formula	space group	system	theory	result
monoclinic Mg16Fe12Hg	Cm	-	GGA-PBE	V/N 16.5 Å3/atom
tetragonal Li2MnFeO4	I-4m2	+2% uniaxial deformation along [110]	GGA-PBE	DOS within ~0.2 eV of EF 0.410 states/eV per atom; spin polarisation near the Fermi level -39.30 %; highest spin moment of any atom 3.803 μ_B; strain energy 1.982 meV/atom; uniaxial stress (tension positive) 4.023 GPa